DFT results

K$_{5}$AgPb$_{3}$I$_{12}$ (space group Pm, monoclinic) was studied in HSEsol, where its calculated E$_{g}$ equals 3.60 eV.
Hg₃₂Be₆RuSbSe₄₀ (space group P2) was studied in r2SCAN+rVV10, where its E$_{form}$ equals -0.28 eV atom⁻¹.
Cd$_{5}$Zn(OH)S$_{5}$Cl (space group Pm, monoclinic) was studied in HSE06+D3, where its total magnetic moment per atom equals 0.00 μB/atom.
LiAlTa$_{2}$Nb$_{2}$O$_{12}$ (space group Cmm2, orthorhombic) was studied in DFT (r2SCAN), where its volume equals 11.0 Å3/atom.
WNiB (space group P$\bar{6}$2m, hexagonal) was studied in DFT (r2SCAN), where its E$_{form}$ equals -0.28 eV atom⁻¹.
Ga$_{2}$GeSe$_{4}$ (space group P2$_{1}$, monoclinic) was studied in hybrid DFT (HSE06), where its calculated E$_{g}$ equals 1.88 eV.
Within r2SCAN+rVV10, K3OBr (space group Pnma) (no spin) is found to have an E$_{form}$ of -1.51 eV atom⁻¹.
Within DFT (r2SCAN), TiPt$_{5}$Si (space group Cm, monoclinic) is found to have a density of 16.34 g/cc, a formation energy with respect to competing phases of 207 meV per atom, a cohesive energy of the solid of 6.09 eV atom⁻¹ and an electronic DOS g(E$_{F}$) of 0.42 per eV per atom.
Within spin-polarised G0W0@r2SCAN, Zn$_{2}$Fe$_{3}$RhO$_{8}$ (space group R$\bar{3}$m, rhombohedral) (start: r²SCAN) is found to have a r²SCAN-based G₀W₀ offset of the lowest unoccupied d level above the conduction band edge of 0.00 eV.
Within hybrid DFT (HSE06), CsKBa$_{4}$O$_{5}$ (space group P2/m, monoclinic) is found to have a calculated direct band gap of 2.16 eV and a calculated energy gap including spin-orbit interaction of 2.12 eV.
ZnBe$_{2}$Te$_{3}$ (space group Cc, monoclinic) was studied in DFT (r2SCAN), where its density equals 5.27 g/cc, its formation energy with respect to competing phases equals 10 meV per atom and its cohesive energy of the solid equals 3.14 eV atom⁻¹.
Within DFT (PBEsol), NbSiAs (space group P4/nmm, tetragonal) is found to have an E$_{form}$ of -0.68 eV atom⁻¹.
Within DFT (r2SCAN), a neutral sulfur vacancy defect in NaSr$_{3}$SiS$_{3}$ (space group I$\bar{4}$3m, cubic) is found to have a change in total cell magnetization due to one vacancy of 0.00 Bohr magnetons.
Within DFT (r2SCAN), Ag$_{10}$Ru(PO$_{4}$)$_{4}$F (space group C2, monoclinic) (remark: the magnetic order is undecided) is found to have a site magnetic moment (max.) of 1.75 Bohr magnetons, a volume magnetization μ$_{0M}$ of 0.08 T and an energy gain of the FM state over the most stable alternative spin configuration of 0.0 meV per magnetic atom.
cuprous hexafluoroantimonate (space group R$\bar{3}$, rhombohedral) was studied in DFT (r2SCAN), where its volume equals 14.8 Å3/atom.
Within hybrid DFT (HSE06), Y$_{2}$IrO$_{6}$ (space group P4$_{2}$/mnm, tetragonal) is found to have a calculated direct band gap of 1.84 eV.